{"formula": "SrNiZn₂", "sg": "#160", "case": "same cell size and shape as SrNiCu₂", "xc": "PBEsol", "remark": "without LO-TO splitting", "highest zone-center phonon [cm-1]": 267}
{"formula": "SrAgBi", "sg": "#109", "case": "under 4 GPa", "xc": "r2SCAN", "remark": "without LO-TO splitting", "highest zone-center phonon [cm-1]": 172}
{"formula": "Zr₃Mg₂", "sg": "#166", "xc": "r2SCAN", "remark": "without LO-TO splitting", "highest zone-center phonon [cm-1]": 298}
{"formula": "SrCaHf₂N₄", "sg": "#99", "xc": "r2SCAN+D3(BJ)-ATM", "remark": "without LO-TO splitting", "highest zone-center phonon [cm-1]": 761}
{"formula": "CaSbNO₂", "sg": "#46", "case": "same cell size and shape as SrSbNO₂", "xc": "MACE-MPA-0+D3(BJ) (machine-learned potential)", "remark": "without LO-TO splitting", "highest zone-center phonon [cm-1]": 770}
{"formula": "ZnSn₅", "sg": "#65", "xc": "r2SCAN", "remark": "doubtful: it relaxed to a cell whose proportions differ from the given one's by over 8%; without LO-TO splitting", "highest zone-center phonon [cm-1]": 148}
{"formula": "TaAg₂Ga₃", "sg": "#99", "xc": "PBEsol", "remark": "without LO-TO splitting", "highest zone-center phonon [cm-1]": 203}
{"formula": "GaAl₄N₂P₃", "sg": "#119", "case": "+1.6% (001) biaxial strain, out-of-plane dimension fixed", "xc": "SG4", "remark": "without LO-TO splitting", "highest zone-center phonon [cm-1]": 553}
{"formula": "TaV₂SiC₄", "sg": "#156", "xc": "r2SCAN", "remark": "without LO-TO splitting", "highest zone-center phonon [cm-1]": 746}
{"formula": "Al₃NP₂", "sg": "#186", "xc": "PBEsol", "remark": "without LO-TO splitting", "highest zone-center phonon [cm-1]": 709}
{"formula": "Ca2Ga3Al", "sg": "Cm", "xc": "PBEsol", "remark": "without LO-TO splitting", "highest zone-center phonon [cm-1]": 291}
{"formula": "La2Ru3Mn", "sg": "R-3m", "xc": "PBEsol", "remark": "without LO-TO splitting", "highest zone-center phonon [cm-1]": 231}
{"formula": "HfTiNbIn", "sg": "#99", "xc": "r2SCAN", "remark": "without LO-TO splitting", "highest zone-center phonon [cm-1]": 245}
{"formula": "LaPtGe2Sn", "sg": "I4mm", "xc": "r2SCAN", "remark": "without LO-TO splitting", "highest zone-center phonon [cm-1]": 218}
{"formula": "InCuSnS₃", "sg": "#11", "xc": "SevenNet-l3i5 (machine-learned potential)", "remark": "without LO-TO splitting", "highest zone-center phonon [cm-1]": 261}
{"formula": "MgHg3S4", "sg": "P3m1", "case": "+2.25% shear strain between [1-100] and [0001]", "xc": "PBEsol", "remark": "without LO-TO splitting", "highest zone-center phonon [cm-1]": 338}
{"formula": "Ba2YO3F", "sg": "P4/nmm", "xc": "SevenNet-l3i5 (machine-learned potential)", "remark": "without LO-TO splitting", "highest zone-center phonon [cm-1]": 558}
{"formula": "La₃LuO₆", "sg": "#156", "case": "+2.4% [0001] uniaxial strain", "xc": "PBEsol", "remark": "without LO-TO splitting", "highest zone-center phonon [cm-1]": 534}
{"formula": "PNO₂F₆", "sg": "#65", "case": "under 1 GPa", "xc": "PBEsol+D3", "remark": "doubtful: it relaxed to a cell whose proportions differ from the given one's by over 8%; without LO-TO splitting", "highest zone-center phonon [cm-1]": 2369}
{"formula": "tetragonal CHN", "sg": "#107", "case": "under 1.5 GPa", "xc": "LDA", "remark": "without LO-TO splitting", "highest zone-center phonon [cm-1]": 2837}
{"formula": "Ti2Pt", "sg": "I4/mmm", "xc": "MACE-MPA-0 (machine-learned potential)", "remark": "without LO-TO splitting", "highest zone-center phonon [cm-1]": 335}
{"formula": "Pt4Ta3Nb", "sg": "I4/mmm", "case": "on the lattice of Pt4NbV3", "xc": "PBEsol", "remark": "without LO-TO splitting", "highest zone-center phonon [cm-1]": 284}
{"formula": "CsKZrF₆", "sg": "#149", "case": "biaxial ε∥ = -4.5%, (101̄0) plane", "xc": "PBEsol", "remark": "without LO-TO splitting", "highest zone-center phonon [cm-1]": 564}
{"formula": "Rh₂PtGa", "sg": "#123", "case": "same cell size and shape as Rh₂PtSn", "xc": "HSE06", "remark": "without LO-TO splitting", "highest zone-center phonon [cm-1]": 186}
{"formula": "Ba₂Sc₂O₅", "sg": "#12", "xc": "HSE06", "remark": "without LO-TO splitting", "highest zone-center phonon [cm-1]": 616}
{"formula": "TiSiO4", "sg": "Cmmm", "case": "+1.5% shear strain between [010] and [001]", "xc": "r2SCAN", "remark": "without LO-TO splitting", "highest zone-center phonon [cm-1]": 874}
{"formula": "CdPdAu6", "sg": "I4/mmm", "case": "at 6 GPa", "xc": "PET-OMat-S (machine-learned potential)", "remark": "without LO-TO splitting", "highest zone-center phonon [cm-1]": 165}
{"formula": "HfCuSi₂", "sg": "#129", "case": "biaxial ε∥ = +1.2%, (001) plane", "xc": "PBEsol", "remark": "without LO-TO splitting", "highest zone-center phonon [cm-1]": 355}
{"formula": "LaMo₂Si₂C", "sg": "#123", "case": "+0.8% [110] uniaxial strain", "xc": "PET-OMAD-S (machine-learned potential)", "remark": "without LO-TO splitting", "highest zone-center phonon [cm-1]": 576}
{"formula": "CoGeN₂", "sg": "#194", "xc": "PBEsol", "remark": "without LO-TO splitting", "highest zone-center phonon [cm-1]": 704}
{"formula": "SrZrP2O8", "sg": "C2/m", "xc": "r2SCAN", "remark": "without LO-TO splitting", "highest zone-center phonon [cm-1]": 1205}
{"formula": "Pd₂CuSn₂", "sg": "#164", "xc": "r2SCAN", "remark": "without LO-TO splitting", "highest zone-center phonon [cm-1]": 185}